First-principles data

PBE+D3 predicts that an isolated sheet of rhombohedral Bi₂Te₂Se in R-3m, rhombohedral (3-layer) has a CBM depth below vacuum of 4.65 eV.

PBEsol predicts that the (11-20) surface plane of trigonal ordered In₀.₅Al₀.₅P₀.₅Sb₀.₅ in P3m1, trigonal (4.3 Å thick film) has a CBM depth below vacuum of 3.89 eV.

r2SCAN+D4 gives the (11-20) surface plane of trigonal gallium aluminum arsenide GaAl₂As₃ in P3m1, trigonal (10.0 Å thick film) a CBM depth below vacuum of 4.43 eV.

HSE06 gives a sheet of SnGe3S4 (remark: doubtful) a CBM depth below vacuum of 3.18 eV.

PBEsol predicts that the (11-20) surface plane of trigonal silver copper chloride AgCuCl₂ in P3m1, trigonal (7.9 Å thick film) has a CBM depth below vacuum of 4.21 eV.

HSE06@PBE gives the (11-20) surface plane of rhombohedral NaBiSSe in R3m, rhombohedral (8.2 Å thick film) a CBM depth below vacuum of 2.91 eV.

HSE06@PBE gives the (0001) surface plane of alpha-gallia in R-3c, rhombohedral (4.5 Å thick film) a CBM depth below vacuum of 3.58 eV. In the lab, Ga2O3 (β) shows an electron affinity of 4 eV (bulk).

PBE+D4 gives a (110) surface slab of gallium(III) nitride (t ≈ 11 Å, outermost Ga atoms replaced with Al) a CBM depth below vacuum of 3.76 eV.

PBE predicts that the (110) surface plane of tetragonal CdSiBi₂ in I-42d, tetragonal (4.6 Å thick film) has a CBM depth below vacuum of 3.94 eV.

LDA gives an isolated sheet of hexagonal gallium(II) telluride in P6₃/mmc, hexagonal (4-layer) a CBM depth below vacuum of 4.58 eV.

PBE predicts that the (10-10) surface plane of R8 germanium in R-3, rhombohedral (H-passivated thin film, t = 9.4 Å) has a CBM depth below vacuum of 4.17 eV.

r²SCAN gives the (11-20) surface plane of rhombohedral cesium monoxide in R-3m, rhombohedral (4.3 Å thick film) a CBM depth below vacuum of 0.94 eV. When Cs2O (R-3m) is measured, the electron affinity is 0.6 eV (approximate).

HSE06 gives substitutional Mo on the W site in a sheet of tungsten telluride (1/12 substitution) a CBM depth below vacuum of 3.34 eV.

r²SCAN gives the (001) surface plane of α-cristobalite silicon dioxide (10.3 Å thick film) a CBM depth below vacuum of 3.84 eV. In experiments on SiO2 (amorphous), the electron affinity is 0.9 eV (300 K, approximate).

PBE+D3 predicts that an isolated sheet of monoclinic germanium monophosphide in C2/m, monoclinic (1-layer slab) has a CBM depth below vacuum of 4.17 eV.

r²SCAN predicts that the (010) surface of CSi2N4 in P21/m (5.5 Å film) has a CBM depth below vacuum of 3.35 eV.